Simulation summary

r2SCAN predicts that Cu2ZnZrSSe3 (P1) has a calculated band gap of 1.09 eV.

LDA (VWN) gives Eu2O2S (P-3m1) a magnetic moment of 2.40 μB per atom.

r2SCAN predicts that tetragonal GaInNd2 (P4/mmm, #123) (lattice parameters set to La2InGa values) has a magnetic moment of 1.94 μB per atom.

MACE-MPA-0 (machine-learned potential) gives LaAgZn2 (Fm-3m) a volume of 21.6 Å³ per atom.